| crystal | symmetry | method | result |
|---|---|---|---|
| IrPt$_{2}$B$_{2}$ | C2/m, no. 12 | r2SCAN | cell volume per atom 12.2 A^3/atom |
| TaMoSi | Pnma | LDA | near-Fermi-level density of states (DOS, window half-width ≈ 0.4 eV) 0.670 states/eV per atom |